When 2H-CuGaO2 (P63/mmc) is calculated with DFT (PBE), the D_calc is 6.001 g/cm³, the average nearest-neighbor distance ⟨dNN⟩ is 1.910 Å, the lattice constant a is 3.022 Å, the lattice parameter c is 11.57 Å and the Ga–neighbour distance averaged over the 6 closest atoms is 2.020 Å. When CuGaO2 (R-3m) is measured, the density is 6.034 g/cm³ (X-ray). We ran DFT (PBE) on MgZnO2 (P3m1) (1 + 1 superlattice) and found that its D_calc is 4.114 g/cm³, its average nearest-neighbor distance ⟨dNN⟩ is 1.996 Å, its lattice constant a is 3.300 Å, its lattice parameter c is 5.208 Å, its Zn–neighbour distance averaged over the 4 closest atoms is 2.009 Å and its Mg–neighbour distance averaged over the 4 closest atoms is 1.990 Å. We ran DFT (PBE) on rhombohedral ordered Ta1.5Nb1.5Sb (R-3) (SL with (m, n) = (2, 2)) and found that its D_calc is 11.93 g/cm³, its average nearest-neighbor distance ⟨dNN⟩ is 2.717 Å, its lattice constant a is 7.483 Å, its lattice parameter c is 18.35 Å, its Nb–neighbour distance averaged over the 14 closest atoms is 3.077 Å and its Ta–neighbour distance averaged over the 14 closest atoms is 3.075 Å. When tetragonal InSn (P4/mmm) (SL with (m, n) = (1, 1)) is calculated with DFT (PBE), the D_calc is 6.992 g/cm³, the average nearest-neighbor distance ⟨dNN⟩ is 3.348 Å, the lattice constant a is 3.517 Å, the lattice parameter c is 4.483 Å, the In–neighbour distance averaged over the 12 closest atoms is 3.404 Å and the Sn–neighbour distance averaged over the 12 closest atoms is 3.404 Å.